{"compound": "monoclinic ZrO2", "space_group": "P2_1/c, no. 14", "system": "chromium-on-zirconium substitution, charge -2, spin 2, about C1 symmetry, nucleus: Cr with 4 O at 1.98 to 2.12 Å, part of the defect and with the most spin", "method": "r2SCAN on HSE06 geometries", "Voronoi spin population of the atom [electrons]": 3.661}
{"compound": "hafnium zirconium oxide HfZrO4", "space_group": "Pc, no. 7", "system": "carbon-on-oxygen substitution complexed with a scandium-on-hafnium substitution, polar orthorhombic phase, Hf and Zr in alternate (001) planes, charge +2, spin 1/2, on the O site with 1 Hf and 2 Zr at a mean 2.11 Å, about C1 symmetry, nucleus: Hf with 7 O at 2.02 to 2.30 Å and 1 C at 2.66 Å, 2.66 Å from the atom with the most spin", "method": "hybrid DFT (HSE06)", "Voronoi spin population of the atom [electrons]": 0.000, "d-projected spin magnetization within the atom's PAW sphere [electrons]": -0.001}